DFT results

* clean β-Si3N4(0001) surface, C atom (in C8H12Pt; bonded to H, 2 C and Pt) of reacted Pt(MeCp)Me3 (split into C9H15Pt (on N and Si) and H (on N)), coverage 0.67 per nm²: r2SCAN ΔSCF on r2SCAN+rVV10 geometries (remark: not checked against measurements; the surface is metastable, as it has a lower form; other products may be lower) initial-state part of the C 1s shift (relative to C bonded to H, 2 C and Pt in gaseous Pt(MeCp)Me3, a mean over 2 such atoms) 2.24 eV
* tetragonal SrTiO3(001) exposing a bare TiO2 surface plane, etch step *TiCl + HCl(g) → *TiCl-Cl + H (on 1 O) (HCl splitting its H-Cl bond; once the site has reacted with 1 HCl), 1.21 nm² cell: r2SCAN+rVV10 zero-point correction to the adsorption energy before reaction 0.02 eV
* SiHN(CH2CH(CH3)(O))(CH3)2 on a (111)-oriented Ni surface: rev-vdW-DF2 nearest-neighbour O_ads–Ni_surf distance 1.96 angstrom, nearest-neighbour Si_ads–Ni_surf distance 2.16 angstrom, maximum C-C bond length within the adsorbate 1.53 angstrom, internal C-O bond length of the adsorbate 1.43 angstrom, longest C-N bond length in the adsorbate 1.49 angstrom, internal N-Si bond length of the adsorbate 2.15 angstrom
* P6₃mc phase of ZnO with 1.39% of its zinc atoms replaced by yttrium (5.9×10²⁰ cm⁻³), periodic array of neutral dopants, at the undoped r2SCAN lattice, no spin-orbit coupling: LAK on r2SCAN geometries (remark: the same calculation in HSE06 missed its lab check) calculated shift in bandgap energy from the undoped to the doped crystal (host-like band edges) 0.030 eV
* amorphous Ga-Zn-O with Ga:Zn = 2:1, Ga atom (bonded to 5 O; 2.48 Å from the defect) at an O vacancy holding two H (charge +2; as one H on metal and a hydroxyl; the missing O was bonded to 2 Ga and 1 Zn; nearest metals Zn at 1.7 Å, Ga at 1.8 Å, Ga at 3.1 Å, Ga at 3.3 Å and Ga at 3.3 Å): LAK on r2SCAN geometries (remark: such values missed their lab check; a learned potential made the glass; includes a lasting rearrangement of the glass) ⁷¹Ga quadrupolar coupling constant C_Q 18.6 MHz
* amorphous InGaZnO_x (In/Ga/Zn molar ratio 3/2/1), Zn atom (bonded to 5 O; 3.54 Å from the defect) at an O vacancy holding one H (charge +1; as H on metal; the missing O was bonded to 1 In and 2 Ga; nearest metals Ga at 1.7 Å, Ga at 2.1 Å, In at 2.5 Å, Ga at 3.0 Å and Zn at 3.6 Å): LAK on r2SCAN geometries (remark: such values missed their lab check; a learned potential made the glass) QCC C_Q for Zn-67 26.5 MHz
* HF-induced Si–Si bond breaking in the water-solvated silicon model cluster Si(OH)3-Si(OH)3, 3 further explicit waters, etchant at 1 mol/L, associative path: ωB97M-V/SMD//B3LYP-D4 (remark: this method missed its lab check; the change with temperature is unreliable) ΔG‡ at 80 °C (maximum rise in G from the reactants or any prior minimum) 91.3 kJ/mol, log10 of the pseudo-first-order Eyring rate constant per bond in s⁻¹ at 80 °C and 1 mol/L etchant -0.6
* monoclinic hafnium dioxide, complex of an In substitutional on Hf and an interstitial H atom, net spin 1 μB at charge +1 and 0 μB at charge 0: DD-r2SCAN (remark: from an extrapolated curve; such values missed their lab check) structural relaxation energy of the q = +1 state from the atomic positions of the q = 0 state 1.13 eV, Huang–Rhys factor in charge state +1, starting from the geometry of charge state 0 34